{"compound": "HfScZr₆Sb₄P₄", "space_group": "No. 8", "method": "HSE", "remark": "doubtful: it includes the strain energy of another functional's geometry", "energy of formation [eV/atom]": -1.3}
{"compound": "Sc₃AsTe₂", "space_group": "No. 15", "method": "PET-OMAD-S (machine-learned potential)", "energy of formation [eV/atom]": -1.3}
{"compound": "Mn₃FeC₄", "space_group": "No. 25", "method": "r²SCAN", "energy of formation [eV/atom]": 0.3}
{"compound": "Zr₄Ti₂NbN₇", "space_group": "No. 166", "method": "r²SCAN", "energy of formation [eV/atom]": -1.8}
{"compound": "Ni₃AlTe₄", "space_group": "No. 121", "method": "PET-OMat-S (machine-learned potential)", "energy of formation [eV/atom]": -0.2}
{"compound": "Y3NiAl3Ge2", "space_group": "P-62m", "method": "vdW-DF", "remark": "doubtful: it includes the strain energy of another functional's geometry", "energy of formation [eV/atom]": -0.7}
{"compound": "AlNiTe₂Br₂", "space_group": "No. 2", "method": "rev-vdW-DF2", "energy of formation [eV/atom]": -0.6}
{"compound": "SrYAuS3", "space_group": "P21/m", "method": "GGA-PBEsol", "energy of formation [eV/atom]": -1.6}
{"compound": "Zr₂Ni₄InGa", "space_group": "No. 164", "method": "SOGGA", "remark": "doubtful: it includes the strain energy of another functional's geometry", "energy of formation [eV/atom]": -0.5}
{"compound": "Fe₅PtPd₂Ni₂", "space_group": "No. 99", "method": "r²SCAN", "energy of formation [eV/atom]": -0.1}
{"compound": "Zr₃Ni₂Si₄", "space_group": "No. 12", "method": "SevenNet-l3i5 (machine-learned potential)", "energy of formation [eV/atom]": -0.9}
{"compound": "V₄SeS₇", "space_group": "No. 156", "method": "rVV10", "energy of formation [eV/atom]": -0.9}
{"compound": "Cs₂Rb₂RhO₄", "space_group": "No. 8", "method": "vdW-DF-cx", "energy of formation [eV/atom]": -1.4}
{"compound": "Ag₄PdSn", "space_group": "No. 5", "method": "GGA-PBEsol", "energy of formation [eV/atom]": -0.1}
{"compound": "SrInSn4", "space_group": "Immm", "method": "r²SCAN", "remark": "doubtful: it includes the strain energy of another functional's geometry", "energy of formation [eV/atom]": -0.3}
{"compound": "Mg₂Ti₄CN", "space_group": "No. 164", "method": "LDA", "remark": "doubtful: it includes the strain energy of another functional's geometry", "energy of formation [eV/atom]": -0.8}
{"compound": "PbHg₄Se₅", "space_group": "No. 44", "method": "PET-MAD-S 1.6 (machine-learned potential)", "energy of formation [eV/atom]": -0.3}
{"compound": "pyrite-type ZnSe2", "space_group": "Pa-3", "method": "MACE-MPA-0 (machine-learned potential)", "energy of formation [eV/atom]": -0.3}
{"compound": "Fe3SnGe", "space_group": "R-3m", "method": "MS-B86bl", "remark": "doubtful: it includes the strain energy of another functional's geometry", "energy of formation [eV/atom]": -0.1}
{"compound": "Sr₂La₂MgIn₃", "space_group": "No. 160", "method": "mBEEF", "remark": "doubtful: it includes the strain energy of another functional's geometry", "energy of formation [eV/atom]": -0.4}
{"compound": "CoTeBr", "space_group": "No. 59", "system": "sheet, 1-layer", "method": "r2SCAN+rVV10", "energy of formation [eV/atom]": -0.3}
{"compound": "L12 DyAl₃", "method": "GGA-PBEsol", "energy of formation [eV/atom]": -0.5}
{"compound": "W₂C₃", "space_group": "No. 44", "method": "r²SCAN", "energy of formation [eV/atom]": 0.7}
{"compound": "HfTi2Ru2NiGa2Al", "space_group": "Amm2", "method": "r²SCAN", "energy of formation [eV/atom]": -0.6}